La3RuN4F (213) (I4/mcm, No. 140) by r2SCAN+rVV10 -> surface energy 1.17 J m⁻²